First-principles data

At the DFT (r2SCAN) level, Hf₂Zr₃Rh intermetallic (Cmmm, orthorhombic) shows a theoretical energy gap of 0.0 eV.